DFT results

When Ga substituting for Si in BeHfSi (space group P63/mmc) (1 in 24) is calculated with r²SCAN+SOC (remark: doubtful: it includes the strain energy of another functional's geometry), the substitution energy is 0.35 eV.
When Ti substituting for Cu in Cu3AsS4 (space group P-43m) (1 in 12) is calculated with PET-OMat-S (machine-learned potential), the substitution energy is -2.20 eV.
We ran HSE06 on a Pb-for-Ag substitution (Pb$_{\mathrm{Ag}}$) (site 3 of 4) in monoclinic Ag$_4$Au$_5$In$_6$ (space group No. 8) (substitution level 1/12) and found that its substitution energy is -0.41 eV.
When As substituting for Al (site 1 of 2) in D022 TiAl3 (space group I4/mmm) (1 in 27) is calculated with mBEEF (remark: doubtful: it includes the strain energy of another functional's geometry), the substitution energy is -0.41 eV.